Crystal; Symmetry; System; Theory; Remark; Te 3d core-level shift (CLS) referenced to the ideal bulk crystal [eV]
zincblende CdTe; F-43m; F incorporated on the Te sublattice (F_Te), charge -1, atom: Te with 4 Cd at 2.81 to 2.99 Å, 4.6 Å from the defect; PBEsol ΔSCF on r²SCAN geometries; such values missed their lab check, which had only other elements; -0.43